PdCrO2 (R-3m) by r2SCAN+D4 -> formation energy -1.74 eV per atom
hcp Ho (P63/mmc) by r2SCAN+D4 (remark: 4f moments left out) -> net magnetization 0.59 μ_B/atom; vs expt.: saturation moment per atom 10.34 μB (hcp, 0 K)